At the scalar-relativistic PBE0 level, an isolated pair of neutral Sr and Ba atoms (lowest electronic state found, spin-unrestricted) (remark: unlike r2SCAN's) shows a twice the total spin projection (2S_z) at 0.6 Å of 2, a twice the total spin projection (2S_z) at 1.3 Å of 4, a twice the total spin projection (2S_z) at 1.5 Å of 2, a twice the total spin projection (2S_z) at 1.6 Å of 2 and a twice the total spin projection (2S_z) at 3.5 Å of 0.00. At the scalar-relativistic CCSD(T) level, an isolated pair of neutral Ag and Au atoms (lowest electronic state found, spin-unrestricted) (remark: unlike r2SCAN's) shows a twice the total spin projection (2S_z) at 1.2 Å of 0.00. According to scalar-relativistic ωB97M-V, a single gas-phase pair of neutral Ga and Sn atoms (lowest-energy spin-unrestricted solution found) (remark: unlike r2SCAN's) has a twice the total spin projection (2S_z) at 0.35 Å of 3. According to scalar-relativistic r2SCAN, a single gas-phase pair of neutral Y and Ba atoms (lowest-energy spin-unrestricted solution found) has a twice the total spin projection (2S_z) at 2.4 Å of 3, a twice the total spin projection (2S_z) at 2.6 Å of 3 and a twice the total spin projection (2S_z) at 2.8 Å of 3. According to scalar-relativistic r2SCAN, a single gas-phase pair of neutral Rh and Ir atoms (lowest-energy spin-unrestricted solution found) has a twice the total spin projection (2S_z) at 1.8 Å of 2, a twice the total spin projection (2S_z) at 2 Å of 4 and a twice the total spin projection (2S_z) at 2.2 Å of 4. According to scalar-relativistic ωB97M-V, a single gas-phase pair of neutral Y and W atoms (lowest-energy spin-unrestricted solution found) (remark: unlike r2SCAN's) has a twice the total spin projection (2S_z) at 1.8 Å of 3. At the scalar-relativistic CCSD(T) level, an isolated pair of neutral Sr and Re atoms (lowest electronic state found, spin-unrestricted) (remark: unlike r2SCAN's) shows a twice the total spin projection (2S_z) at 2.6 Å of 5. According to scalar-relativistic LDA, a single gas-phase pair of neutral Rh and Ag atoms (lowest-energy spin-unrestricted solution found) (remark: unlike r2SCAN's) has a twice the total spin projection (2S_z) at 1.3 Å of 0.00. At the scalar-relativistic r2SCAN level, a single gas-phase pair of neutral Ta and Bi atoms (lowest-energy spin-unrestricted solution found) shows a twice the total spin projection (2S_z) at 0.45 Å of 2, a twice the total spin projection (2S_z) at 0.5 Å of 0.00, a twice the total spin projection (2S_z) at 0.6 Å of 0.00, a twice the total spin projection (2S_z) at 0.7 Å of 0.00, a twice the total spin projection (2S_z) at 0.8 Å of 0.00 and a twice the total spin projection (2S_z) at 0.9 Å of 0.00. At the scalar-relativistic PBE0 level, an isolated pair of neutral Cs and Lu atoms (lowest electronic state found, spin-unrestricted) (remark: unlike r2SCAN's) shows a twice the total spin projection (2S_z) at 0.45 Å of 2, a twice the total spin projection (2S_z) at 0.5 Å of 2, a twice the total spin projection (2S_z) at 1.4 Å of 2, a twice the total spin projection (2S_z) at 1.5 Å of 2 and a twice the total spin projection (2S_z) at 1.6 Å of 2. At the scalar-relativistic MP2 level, a single gas-phase pair of neutral Mn and Ni atoms (lowest-energy spin-unrestricted solution found) (remark: unlike r2SCAN's) shows a twice the total spin projection (2S_z) at 1.2 Å of 1, a twice the total spin projection (2S_z) at 1.3 Å of 1 and a twice the total spin projection (2S_z) at 2 Å of 7. According to scalar-relativistic MP2, an isolated neutral Ru–Ru atom pair (lowest-energy spin-unrestricted solution found) (remark: less sure, as one determinant describes the pair poorly; unlike r2SCAN's) has a twice the total spin projection (2S_z) at 1.3 Å of 2 and a twice the total spin projection (2S_z) at 1.4 Å of 2. At the scalar-relativistic r2SCAN level, an isolated pair of neutral Ga and Tc atoms (lowest electronic state found, spin-unrestricted) shows a twice the total spin projection (2S_z) at 0.7 Å of 0.00, a twice the total spin projection (2S_z) at 0.8 Å of 0.00, a twice the total spin projection (2S_z) at 0.9 Å of 0.00, a twice the total spin projection (2S_z) at 1 Å of 0.00, a twice the total spin projection (2S_z) at 1.1 Å of 0.00 and a twice the total spin projection (2S_z) at 1.2 Å of 0.00. According to scalar-relativistic ωB97M-V, a single gas-phase pair of neutral N and Rh atoms (lowest-energy spin-unrestricted solution found) (remark: unlike r2SCAN's) has a twice the total spin projection (2S_z) at 0.6 Å of 0.00. At the scalar-relativistic r2SCAN level, a single gas-phase pair of neutral O and S atoms (lowest-energy spin-unrestricted solution found) shows a twice the total spin projection (2S_z) at 0.35 Å of 0.00, a twice the total spin projection (2S_z) at 0.4 Å of 0.00, a twice the total spin projection (2S_z) at 0.45 Å of 0.00, a twice the total spin projection (2S_z) at 0.5 Å of 0.00, a twice the total spin projection (2S_z) at 0.6 Å of 2 and a twice the total spin projection (2S_z) at 0.7 Å of 2. According to scalar-relativistic r2SCAN, an isolated pair of neutral Ti and Cu atoms (lowest electronic state found, spin-unrestricted) has a twice the total spin projection (2S_z) at 0.2 Å of 3, a twice the total spin projection (2S_z) at 0.25 Å of 3, a twice the total spin projection (2S_z) at 0.3 Å of 3, a twice the total spin projection (2S_z) at 0.35 Å of 1, a twice the total spin projection (2S_z) at 0.4 Å of 1 and a twice the total spin projection (2S_z) at 0.45 Å of 1. According to scalar-relativistic r2SCAN, a single gas-phase pair of neutral Al and Kr atoms (lowest-energy spin-unrestricted solution found) has a twice the total spin projection (2S_z) at 1.1 Å of 1, a twice the total spin projection (2S_z) at 1.2 Å of 1, a twice the total spin projection (2S_z) at 1.3 Å of 1, a twice the total spin projection (2S_z) at 1.4 Å of 1, a twice the total spin projection (2S_z) at 1.5 Å of 1 and a twice the total spin projection (2S_z) at 1.6 Å of 1. At the scalar-relativistic PBE0 level, a single gas-phase pair of neutral Ti and Te atoms (lowest-energy spin-unrestricted solution found) (remark: unlike r2SCAN's) shows a twice the total spin projection (2S_z) at 1.1 Å of 2. At the scalar-relativistic PBE0 level, a single gas-phase pair of neutral He and Ta atoms (lowest-energy spin-unrestricted solution found) (remark: unlike r2SCAN's) shows a twice the total spin projection (2S_z) at 0.8 Å of 1, a twice the total spin projection (2S_z) at 1.6 Å of 3 and a twice the total spin projection (2S_z) at 1.8 Å of 3. At the scalar-relativistic r2SCAN level, a single gas-phase pair of neutral Se and Br atoms (lowest-energy spin-unrestricted solution found) shows a twice the total spin projection (2S_z) at 1.3 Å of 1, a twice the total spin projection (2S_z) at 1.4 Å of 1, a twice the total spin projection (2S_z) at 1.5 Å of 1, a twice the total spin projection (2S_z) at 1.6 Å of 1, a twice the total spin projection (2S_z) at 1.8 Å of 1 and a twice the total spin projection (2S_z) at 2 Å of 1. At the scalar-relativistic MP2 level, an isolated pair of neutral Mg and Al atoms (lowest electronic state found, spin-unrestricted) (remark: unlike r2SCAN's) shows a twice the total spin projection (2S_z) at 2 Å of 1. At the scalar-relativistic PBE0 level, a single gas-phase pair of neutral Cd and Ba atoms (lowest-energy spin-unrestricted solution found) (remark: unlike r2SCAN's) shows a twice the total spin projection (2S_z) at 0.6 Å of 2 and a twice the total spin projection (2S_z) at 3.25 Å of 0.00. At the scalar-relativistic r2SCAN level, a single gas-phase pair of neutral Cr and W atoms (lowest-energy spin-unrestricted solution found) (remark: spin-contaminated, so the true ground state's may differ) shows a twice the total spin projection (2S_z) at 0.7 Å of 0.00, a twice the total spin projection (2S_z) at 1.8 Å of 0.00 and a twice the total spin projection (2S_z) at 2 Å of 0.00. At the scalar-relativistic LDA level, a single gas-phase pair of neutral As and Mo atoms (lowest-energy spin-unrestricted solution found) (remark: unlike r2SCAN's) shows a twice the total spin projection (2S_z) at 1.3 Å of 1.